{"compound": "ordered Zr₀.₂₅Ti₀.₇₅Pd₃", "space_group": "P3̄m1, trigonal", "method": "r²SCAN+SOC", "DOS within ~0.4 eV of E_F [states/eV per atom]": 0.443, "mixing enthalpy with respect to P63/mmc TiPd₃ and P63/mmc ZrPd₃ [meV atom⁻¹]": 7.780}
{"compound": "MgAs2P2", "space_group": "P21/c", "method": "DFT (r2SCAN)", "enthalpy of formation [eV atom⁻¹]": -0.3}
{"compound": "Hf₂MoPd", "space_group": "Fm3̄m, cubic", "system": "neutral hafnium-on-molybdenum antisite, 32-atom host supercell, chemical potentials taken from the elemental phases", "method": "DFT (r2SCAN)", "defect formation energy [eV]": 1.7}
{"compound": "La3IrIn3Sn2", "space_group": "P31m", "system": "neutral Ir-on-In antisite, 27-atom cell, from the pure elements", "method": "DFT (PBEsol)", "defect formation energy [eV]": 1.1}